Compound, Case, Functional, Remark, Longitudinal sound speed along c at open circuit [km/s]
"(Mg, Ti)-codoped w-Al0.67Sc0.33N with Mg on 2.08% and Ti on 2.08% of cation sites", "cell and ions relaxed to zero stress, single Al30Sc16TiMgN48 SQS cell", DFT-PBEsol, -, 8.32
wurtzite-type GaN containing Si at 6.25% of cation sites and charge-balancing cation vacancies at 2.08% of cation sites, "cell and ions relaxed to zero stress, single Ga44Si3N48 SQS cell", DFT-HSE06, not checked against measurements, 8.22